Pd13B2 (P-1), C substituting for B, 1 in 4 | r2SCAN meta-GGA | substitution energy: 1.59 eV
Cs<sub>2</sub>NaAuF<sub>6</sub> (I4/mmm, #139), O-for-F substitution (O<sub>F</sub>) (6-fold site), on 1 of 18 sublattice sites | WC | net spin moment of the cell: 1 μB | largest spin moment on one atom: 0.702 μB
Ga<sub>2</sub>AlB<sub>2</sub>As<sub>5</sub> (R3m, #160), neutral As vacancy (V<sub>As</sub>) (next to 4 B), 30-atom supercell, elemental reference states | MACE-MPA-0 (machine-learned potential) | defect formation energy: 2.19 eV
paratellurite (TeO<sub>2</sub>), (100) surface plane, 12.1 Å thick | HSE03 | ionization energy: 6.32 eV